## carbon-depositing step CCCC* → CCC* + C* on the (111) face of rhodium
RPBE//rev-vdW-DF2 results
forward activation barrier from the adsorbed reactant: 1.24 eV

## Al3Sc (scandium trialuminide) (space group Pm-3m, no. 221), (111) superlattice intrinsic stacking fault, with a shift of 1/3[-1-12], under 3% compressive strain along the plane's normal, counting the work against that constant stress
LDA on r²SCAN geometries results
remark: the same calculation in r2SCAN missed its lab check
fault energy per unit area: 214 mJ/m²

## Ru4 cluster adsorbed on monolayer WSe2, lowest form found, unreacted with the surface
HSE06+D3(BJ)//r²SCAN+rVV10 results
remark: the same calculation in r2SCAN+rVV10 missed its lab check; rests on an intact structure that is metastable against reacting with the surface
dissociation energy into adsorbed 2-atom and 2-atom clusters: 2.37 eV

## gas-phase dissociative ionization e⁻ + InMe2I → InMe2⁺ + I + 2 e⁻
PBE0-D3(BJ)//ωB97X-D3(BJ) results
remark: not checked against measurements
thermochemical threshold at 0 K: 9.00 eV

## clean TiN(100) vs. a-SiO2 with 4.1 OH/nm², initial uptake of MoCl5 after the inhibitor benzotriazole (100 Pa; a full layer wherever it stays), precursor at 10 Pa
transition-state theory on r²SCAN+rVV10 (no better than guessing on published processes) results
remark: this method missed its lab check on sticking probabilities; first steps on ideal surfaces, not a film's selectivity; one patch of a glass that a learned potential made; the slab has a lower form; this approach missed its lab check on selectivity; uptake on SiO2 may be too low; uptake on TiN(100) may be too low
base-10 logarithm of the TiN(100)-to-SiO2 uptake rate ratio at 250 °C: -35.0
base-10 logarithm of the TiN(100)-to-SiO2 uptake rate ratio at 400 °C: -27.5

## the gas-phase silylation SnCl2 + SiH4 → Sn(SiH3)Cl + HCl
transition-state theory with Eckart tunneling on CCSD(T)//ωB97X-D3(BJ) results
remark: not checked against measurements; its basis overbinds saddles with such heavy atoms, so the barrier is probably too low
log10 rate constant (cm3 molecule-1 s-1, 100 °C, high-P limit): -32.6
log10 rate constant (cm3 molecule-1 s-1, 200 °C, high-P limit): -28.3
log10 rate constant (cm3 molecule-1 s-1, 300 °C, high-P limit): -25.5
log10 rate constant (cm3 molecule-1 s-1, 400 °C, high-P limit): -23.5

## o-Ni4B3
RPBE//rev-vdW-DF2 results
remark: not checked against measurements
E_form: -0.27 eV per atom
experiment: formation enthalpy -179.1 kJ/mol (orthorhombic, 298 K)

## Ga2O3 in the amorphous phase, Ga atom (bonded to 4 O; 3.35 Å from the defect) at interstitial H (charge +1; as a hydroxyl; nearest metals Ga at 2.5 Å, Ga at 2.6 Å, Ga at 2.9 Å, Ga at 3.0 Å and Ga at 3.3 Å)
DFT (r2SCAN) results
remark: such values missed their lab check; a learned potential made the glass
gallium-71 quadrupolar coupling C_Q: -16.2 MHz
quadrupolar asymmetry: 0.41

## amorphous Si44O66 cell representing SiOₓ at x = 1.5, reaction Si-O + H2O → Si-OH + H-O of one molecule with one Si-O bond, lowest found in a search over such bonds
PBE0-D3(BJ) on r²SCAN+rVV10 geometries results
remark: the same calculation in r2SCAN+rVV10 missed its lab check on reaction energies; the glass is a bond-switching model
ΔrE relative to the infinitely separated molecule and glass, negative if exoergic: -0.34 eV

## α-germanium, arsenic-aluminum pair (As_Ge–Al_Ge), at the measured lattice, charge 0
DFT (r2SCAN) results
remark: such values missed their lab check; one k-point can split like atoms by about 0.3 eV
initial-state Ge 2p core-level binding energy shift relative to the pristine crystal, averaged over 3 atoms at 3.1 Å from the defect center (lower value of 2 inequivalent site types at that distance): -0.47 eV
germanium 2p initial-state chemical shift in binding energy, referenced to the perfect lattice and averaged over the 3 atoms in the higher-valued of 2 distinct sets lying 3.1 Å from the centre of the defect: 0.37 eV
initial-state EB(defective) − EB(pristine) for Ge 2p, averaged over 2 atoms 4.2 Å from the defect center: 0.07 eV
initial-state Ge 2p core-level binding energy shift relative to the pristine crystal, averaged over 3 atoms at 5.1 Å from the defect center (lower value of 2 inequivalent site types at that distance): -0.07 eV
germanium 2p initial-state chemical shift in binding energy, referenced to the perfect lattice and averaged over the 3 atoms in the higher-valued of 2 distinct sets lying 5.1 Å from the centre of the defect: 0.07 eV

## the reaction SiH2* → SiH* + H* on Sc/Si-terminated ScSi(010) (axes c < a < b)
rev-vdW-DF2 results
remark: not checked against measurements; the program warned about an electronic state
ΔE_rxn (species adsorbed separately): -0.46 eV

## gas-phase reaction [Zr(vinyl)4]2 → 2 Zr(vinyl)4
PBE0-D3(BJ) results
remark: not checked against measurements
dissociation enthalpy at 298 K: 70.6 kJ mol⁻¹
ΔS_rxn at 298 K and 1 bar: 224 J/(mol K)

## an interstitial O2 molecule in amorphous In-Ga-Zn oxide (In:Ga:Zn = 1:2:1), charge -1, as a superoxide ion, with O bonded to Ga at 2.14 Å, In at 2.39 Å, and O bonded to Ga at 2.23 Å
DFT (r2SCAN) results
remark: a learned potential made the glass
internuclear separation of the bonded O–O pair: 1.314 angstrom
highest harmonic vibrational frequency of the defect atoms (host fixed): 1212 1/cm
mean q_Bader of that O: -0.39 e

## the reaction Ti(N(CH3)2)2Cl2(g) + 3 SiH2I2(g) → TiSi2(s) + 2 CH3NCH2(g) + SiCl2(g) + 4 H2(g) + 6 I(g)
ωB97M-V with measured sublimation enthalpies and rev-vdW-DF2's formation energy of the solid results
remark: this method missed its lab check
ΔHr at 298 K: 12.95 eV

## a-Si3N4 slab terminated by NH2 (4.3 nm⁻²) and NH (4.3 nm⁻²), reaction [C2H3O2]* + Hf(NEtMe)4 → NEtMe* + [C2H3O2]Hf(NEtMe)3 (Hf(NEtMe)4 = tetrakis(ethylmethylamido)hafnium) at a full inhibitor layer of acetic acid (bound by AcOH + NH2* → C2H3O2* + NH3; 4.3 per nm²), less one molecule per cell,, 1.16 nm² cell
ωB97M-V//r²SCAN+rVV10 results
remark: not checked against measurements; its edge-sharing tetrahedra may be unusually reactive; one patch of a glass that a learned potential made; the slab has a lower form
ΔE, separated reactants → adsorbed products: -1.81 eV
energy of the separated products relative to the separated reactants: -0.77 eV

## LaAlO3 glass, reaction La-O + NH3 → La-NH2 + H-O of one molecule with one La-O bond, lowest found in a search over such bonds
PBE0-D3(BJ) on r²SCAN+rVV10 geometries results
remark: the same calculation in r2SCAN+rVV10 missed its lab check on reaction energies; a learned potential made the glass; the search is unsure in glasses with a metal; the attacked bond doesn't fully break
ΔrE relative to the infinitely separated molecule and glass, negative if exoergic: -0.88 eV